Formula & Case & Theory & Remark & Result \\
\hline
a Ge dangling bond (backed by two Ge and one O) near the interface of Al2O3 on Ge(001) & 0.9 Å into the Ge from interface 1, the upper (001) face of Ge against Al2O3, total charge 0, reaction: Ge-H → bare Ge + H in a nearby bond & r2SCAN meta-GGA & one path at one site in one model; the bonds that change differ from those named; not checked against measurements & E$_a$,fwd 1.99 eV; E$_a$,rev 1.43 eV; energy difference between final and initial states, E$_f$ − E$_i$ 0.56 eV \\
SiO$_2$ on Si$_{0.5}$Ge$_{0.5}$(001) coherently strained to Si & Si dangling bond (backed by two Si and one Ge, a model of the Pb1 centre) near the interface, 1.0 Å into the Si0.5Ge0.5 from interface 1, total charge -1, reaction: Si-H + H in a bond of the channel → bare Si + H2 & r2SCAN meta-GGA & one path at one site in one model; the bonds that change differ from those named; the same calculation in HSE06 missed its lab check & E$_a$,fwd 1.14 eV \\
C3≡Si• dangling bond near the SiO$_2$/4H-SiC(1-100) interface & 0.2 Å into the 4H-SiC from interface 1, total charge 0, reaction: Si• + H2O → Si-OH + H & LC-ωPBE & one path at one site in one model; not checked against measurements & E$_a$,fwd 1.45 eV \\
an N vacancy near the interface of SiO2 on the polar faces of Al0.25Ga0.75N & 3.9 Å into the Al0.25Ga0.75N from interface 1, the metal face, (0001), of Al0.25Ga0.75N against SiO2, total charge +1, reaction: the N vacancy + H2 → 2 H on its cations & HISS & one path at one site in one model; the H2 is bound to the site; an end point may not be fully relaxed; the climb out of an intermediate well exceeds this barrier; more than one step, with one saddle converged; not checked against measurements & E$_a$,fwd 0.05 eV \\
Si DB backed by three Si atoms near the Si(001)/HfO$_2$ interface & 0.7 Å into the Si from interface 2, the lower (001) face of Si against HfO2, total charge 0, reaction: Si-H + NH3 → Si-NH2 + H2 & r²SCAN+rVV10 & one path at one site in one model; an end point may not be fully relaxed; more than one step, with one saddle converged; not checked against measurements & E$_a$,fwd 1.15 eV \\
regular Al-O bond near the interface of Al$_2$SiO$_5$ on GaN(0001) & 1.4 Å into the amorphous Al2SiO5 from interface 1, the Ga face, (0001), of GaN against Al2SiO5, total charge 0, reaction: Al-O + H2 → Al-H + H-O & r2SCAN meta-GGA & one path at one site in one model; the bonds that change differ from those named; not checked against measurements & E$_a$,fwd 2.62 eV; E$_a$,rev 0.58 eV; energy difference between final and initial states, E$_f$ − E$_i$ 2.04 eV \\
O-vacancy defect near the SiO$_2$/Si(001) interface, structure 3 & 5.7 Å into the amorphous SiO2 from interface 1, total charge 0, reaction: Si-Si + NH3 → Si-NH2 + H-Si & HISS & one path at one site in one model; an end point may not be fully relaxed; may include a change elsewhere in the stack; not checked against measurements & E$_a$,fwd 0.80 eV; E$_a$,rev 2.44 eV; energy difference between final and initial states, E$_f$ − E$_i$ -1.64 eV \\
non-defective Si-O bond near the SiO$_2$-on-Si$_{0.75}$Ge$_{0.25}$(001) interface (Si$_{0.75}$Ge$_{0.25}$ strained to Si) & 0.8 Å into the amorphous SiO2 from interface 1, total charge 0, reaction: Si-O + H2O → Si-OH + H-O & HSE06 hybrid DFT & one path at one site in one model; the bonds that change differ from those named; not checked against measurements & E$_a$,fwd 2.04 eV; E$_a$,rev 0.50 eV; energy difference between final and initial states, E$_f$ − E$_i$ 1.54 eV \\
O vacancy near the interface of an amorphous Al$_2$O$_3$ layer on a MoS$_2$ monolayer & 1.5 Å into the amorphous Al2O3 from interface 1, total charge +2, reaction: H in the O vacancy + H on a nearby anion → the vacancy + H2 & r²SCAN+rVV10 & one path at one site in one model; may include a change elsewhere in the stack; not checked against measurements & E$_a$,fwd 1.43 eV \\
a Ga dangling bond (backed by three N) near the interface of SiO2 on the polar faces of GaN & 0.7 Å into the GaN from interface 1, the Ga face, (0001), of GaN against SiO2, total charge 0, reaction: Ga• + H2S → Ga-SH + H & RPBE & one path at one site in one model; a route with other bond changes is lower; the released atom ends up bonded, not free; more than one step, with one saddle converged; not checked against measurements & E$_a$,fwd 1.47 eV; E$_a$,rev 0.82 eV \\
an O vacancy near the interface of amorphous Al2O3 on ZnO(11-20) & 5.5 Å into the ZnO from interface 1, total charge 0, reaction: the O vacancy + H2 → 2 H on its cations & HISS & one path at one site in one model; not checked against measurements & E$_a$,fwd 0.54 eV; E$_a$,rev 1.86 eV; energy difference between final and initial states, E$_f$ − E$_i$ -1.32 eV \\
oxygen vacancy (V_O) close to the interface between amorphous Al$_2$O$_3$ and amorphous SiO$_2$ & 2.6 Å into the amorphous Al2O3 from interface 1, total charge +2, reaction: H in the O vacancy + H on a nearby anion → the vacancy + H2 & r2SCAN meta-GGA & one path at one site in one model; the H2 is bound to the site; not checked against measurements & E$_a$,fwd 0.30 eV; E$_a$,rev 0.08 eV; energy difference between final and initial states, E$_f$ − E$_i$ 0.23 eV \\
germanium dangling bond with two O back-bonds and one Ge back-bond near the GeO$_2$/Ge(001) interface (model no. 2) & 1.1 Å into the amorphous GeO2 from interface 1, total charge 0, reaction: Ge-H + HF → Ge-F + H2 & RPBE & one path at one site in one model; not checked against measurements & E$_a$,fwd 1.62 eV; E$_a$,rev 1.20 eV; energy difference between final and initial states, E$_f$ − E$_i$ 0.42 eV \\
O-vacancy defect near the Hf$_{0.5}$Zr$_{0.5}$O$_2$(100) (orthorhombic)/Al$_2$O$_3$ (amorphous) interface & 5.9 Å into the orthorhombic Hf0.5Zr0.5O2 from interface 1, total charge +1, reaction: H in the O vacancy → the vacancy + H on a nearby anion & HSE06 hybrid DFT & one path at one site in one model; not checked against measurements & E$_a$,fwd 2.84 eV; E$_a$,rev 0.06 eV; energy difference between final and initial states, E$_f$ − E$_i$ 2.77 eV \\
an O vacancy near the interface of HfO2/SiO2 on Si0.75Ge0.25(001) strained to Si & 0.7 Å into the amorphous SiO2 from interface 1, the upper (001) face of Si0.75Ge0.25 against SiO2, total charge 0, reaction: Si-Si + HF → Si-F + H-Si & HISS & one path at one site in one model; not checked against measurements & E$_a$,fwd 1.35 eV \\
As DB with one Al, one Ga and one In back bond near the Al$_2$O$_3$/As-terminated In$_{0.5}$Ga$_{0.5}$As(001) interface & 1.1 Å into the In0.5Ga0.5As from interface 1, the upper As-terminated (001) face of In0.5Ga0.5As against Al2O3, total charge 0, reaction: among the atoms of As• + NH3, a step that breaks As-As and N-H and forms As-H and As-N & r²SCAN+rVV10 & one path at one site in one model; a more direct path may be much lower; not checked against measurements & E$_a$,fwd 1.11 eV; E$_a$,rev 0.40 eV \\
Ge DB backed by three Ge atoms near the Ge(001)/HfO$_2$ interface & 0.7 Å into the Ge from interface 2, the lower (001) face of Ge against HfO2, total charge 0, reaction: Ge• + HF → Ge-F + H & r2SCAN meta-GGA & one path at one site in one model; the released atom ends up bonded, not free; not checked against measurements & E$_a$,fwd 0.07 eV \\
oxygen vacancy near the a-Al$_2$O$_3$/β-Ga$_2$O$_3$(-201) interface & 5.0 Å into the amorphous Al2O3 from interface 1, total charge +2, reaction: H in the O vacancy + H on a nearby anion → the vacancy + H2 & HISS & one path at one site in one model; not checked against measurements & E$_a$,fwd 0.28 eV; E$_a$,rev 1.20 eV; energy difference between final and initial states, E$_f$ − E$_i$ -0.92 eV \\
near-interface Al-O bond in amorphous Al$_2$O$_3$ on 1L WSe$_2$ & 1.8 Å into the amorphous Al2O3 from interface 1, total charge 0, reaction: among the atoms of Al-O + HF, a step that breaks Al-O and O-H and forms Al-F and O-H & HSE06+D3(BJ) & one path at one site in one model; a more direct path may be much lower; an end point may not be fully relaxed; may include a change elsewhere in the stack; not checked against measurements & E$_a$,fwd 0.75 eV; E$_a$,rev 0.08 eV \\
Si• with Ge, O and Si back bonds near the interface of HfO$_2$/SiO$_2$ on Si$_{0.5}$Ge$_{0.5}$(001) coherently strained to Si & 0.4 Å into the Si0.5Ge0.5 from interface 4, the lower (001) face of Si0.5Ge0.5 against SiO2, total charge 0, reaction: Si• + H2O → Si-OH + H & LC-ωPBE & one path at one site in one model; the molecule starts bonded to another atom; the released atom ends up bonded, not free; not checked against measurements & E$_a$,fwd 1.60 eV; energy difference between final and initial states, E$_f$ − E$_i$ -0.27 eV \\
•As(Ga2As) dangling bond near the Al$_2$O$_3$/GaAs(001) interface with As termination & 1.6 Å into the GaAs from interface 2, the lower As-terminated (001) face of GaAs against Al2O3, total charge 0, reaction: As-H + H′2 → As-H′ + HH′ & RPBE & one path at one site in one model; an end point may not be fully relaxed; the climb out of an intermediate well exceeds this barrier; more than one step, with one saddle converged; not checked against measurements & E$_a$,fwd 0.63 eV \\
an O vacancy near the interface of Al-doped HfO2/SiO2 on Si(001) & 0.8 Å into the amorphous SiO2 from interface 2, the first interface of SiO2 with HfO2, total charge 0, reaction: Si-Si + a free H atom → Si• + H-Si, or a bridge of H & r²SCAN+rVV10 & one path at one site in one model; may include a change elsewhere in the stack; the start is hardly a minimum; not checked against measurements & E$_a$,fwd 0.03 eV; energy difference between final and initial states, E$_f$ − E$_i$ -0.88 eV \\
regular Hf-O bond near the interface of HfO$_2$ on GaAs(110) & 1.8 Å into the amorphous HfO2 from interface 1, the upper (110) face of GaAs against HfO2, total charge 0, reaction: Hf-O + H2 → Hf-H + H-O & r²SCAN+rVV10 & one path at one site in one model; the reactants have a lower arrangement; not checked against measurements & E$_a$,fwd 1.00 eV \\
vacant oxygen site near the boundary between the Al$_2$O$_3$ overlayer and indium-terminated InAs(001) & 0.4 Å into the amorphous Al2O3 from interface 1, the upper cation-terminated (001) face of InAs against Al2O3, total charge 0, reaction: the O vacancy + H2 → 2 H on its cations & r²SCAN+rVV10 & one path at one site in one model; the H2 is bound to the site; an end point may not be fully relaxed; may include a change elsewhere in the stack; the path dips below its start; the reactants have a lower arrangement; not checked against measurements & E$_a$,fwd 0.03 eV; energy difference between final and initial states, E$_f$ − E$_i$ -0.87 eV \\